formula, space group, case, theory, remark, result
amorphous InGaZnO4 of low density (5.53 g/cm³), -, "Zn atom (neighbours O at 1.89, 1.99 and 2.00 Å; H at 1.63 Å; nearest metal Zn at 2.77 Å; 1.63 Å from the defect) at interstitial H (charge -1; as H on metal; nearest metals Zn at 1.6 Å, Zn at 1.7 Å, Zn at 2.5 Å, Zn at 2.9 Å and Zn at 3.1 Å)", HSE06 on r2SCAN geometries, such values missed their lab check; a learned potential made the glass; usually not the lowest form at this charge; includes a lasting rearrangement of the glass, QCC C_Q for Zn-67 -14.9 MHz; electric field gradient asymmetry parameter 0.65
reaction SiF₂(OSiH₃)₂ + H₃PO₄ → SiF₂(OSiH₃)(OP(O)(OH)₂) + SiH₃(OH) in aqueous solution, -, "undissociated molecules at 1 mol/L in pure water, no explicit solvent", PBE0-D3(BJ)/SMD//B3LYP-D4, checked against only a few measurements, Gibbs free energy change for the reaction at 25 °C 22.9 kJ mol⁻¹
cyclo[C(CHCH₂)CHCHCHCH]* + O* → cyclo[C(CHCH)CHCHCHCH]* + OH* on Ir(211), -, -, harmonic transition-state theory on RPBE//rev-vdW-DF2, -, "lg(k_f/s⁻¹) at 200 °C, site-normalised, unit coverages -5.2; lg(k_f/s⁻¹) at 300 °C, site-normalised, unit coverages -2.1; lg(k_f/s⁻¹) at 400 °C, site-normalised, unit coverages 0.1; log10 of the reverse rate constant in s⁻¹ at 300 °C, per site at unit coverages 2.9"
gaseous Al(tBu), -, name: (tert-butyl)aluminium, PBE0-D3(BJ)//ωB97X-D3(BJ), -, vertical ionisation energy (VIE) 7.08 eV; adiabatic IE 6.83 eV
a-SiO₂ (4.1 OH/nm²), -, "N atom (in a molecule with no bond to the surface; bonded to 2 C and Sn; accepting an H bond from O) of intact adsorbed Sn(NMe2)4, coverage 0.69 per nm²", PBEsol ΔSCF on r2SCAN+rVV10 geometries, "its lab check passed, but had no case like this; one small patch, and a learned potential made the glass; the surface is metastable, as it has a lower form; at best metastable, as a reacted form is lower", nitrogen 1s ionisation energy referred to the adsorbate-free surface's vacuum level after calibration against a single measured line 404.84 eV
"CH₃CH(CH₃)O* adlayer on TiSi(210) (Si termination, b < c < a)", -, 0.97 nm² cell, optB88-vdW//rev-vdW-DF2, not checked against measurements; the surface itself rearranges, "Ē_f per adsorbate (θ = 6.2 nm⁻², zero of energy: CH₄(g), H₂O(g), H₂(g)) 1.24 eV"
diamond cubic Si, -, "defect pair of a substitutional Sb atom and a substitutional C atom (Sb_Si–C_Si), charge 0, C3v symmetry", HSE06 at r2SCAN's lattice, -, "average C–Si bond length (3 bonds of the defect C, 64-site supercell, single k-point) 1.956 Å"
the reaction SiHCl* → SiH* + Cl* on Mo(110), -, -, harmonic transition-state theory on r2SCAN+rVV10//rev-vdW-DF2, "the same calculation in rev-vdW-DF2 missed its lab check on barriers; the barrier may be far too high, as the path may not begin at the reactant's lowest pose", "log10 of the rate constant of the forward reaction in s⁻¹ at 200 °C 6.8; log10 of the rate constant of the forward reaction in s⁻¹ at 300 °C 7.7; log10 of the rate constant of the forward reaction in s⁻¹ at 400 °C 8.3; log10 of the reverse rate constant in s⁻¹ at 300 °C, per site at unit coverages -0.5"
Be-substituted rocksalt MgO (4 Be_Mg per 16-f.u. cell), -, "one quasi-random cell, (111) film at +1% biaxial strain, space group P1, pseudocubic axes a ≤ b ≤ c", DFT (LDA), the same calculation in PBEsol on the r2SCAN+rVV10 structure missed its lab check; for one orientation of the dopants, optical dielectric constant along the a axis 3.15; high-frequency relative permittivity ε_∞ in the b direction 3.15; c-axis electronic dielectric constant 3.14
wurtzite-structure GaN containing 8.33 at.% calcium and 8.33 at.% titanium relative to total cations, -, "(0001) film at -2% biaxial strain, one quasi-random Ga40Ca4Ti4N48 cell", DFT (LDA), not checked against measurements, lattice constant a 3.148 Å; c-axis lattice parameter 5.237 Å
Rh, Fm-3m, Rh vacancy, DFT-PBEsol, "the same calculation in r2SCAN missed its lab check on diffusion in compounds, but not in pure metals", formation energy 2.05 eV
tungsten silicide (WSi₂), I4/mmm, "Sn dopant on a W site (Sn_W), rich limits set by the pure elements or spontaneous vacancies, ignoring other compounds", PBEsol on r2SCAN geometries, not checked against measurements; may not be converged with the cell's size, dissolution energy of Sn from bulk Sn (W-rich) 5.98 eV; dissolution energy of Sn from bulk Sn (Si-rich) 4.64 eV